Calculated properties

When the Ag interstitial in cubic ZnS is calculated with DD-RSH-CAM, the distance from the Ag atom to its nearest neighbour, S (charge +1) is 2.43 Å and the distance from the Ag atom to its nearest neighbour, S (charge -1) is 2.36 Å.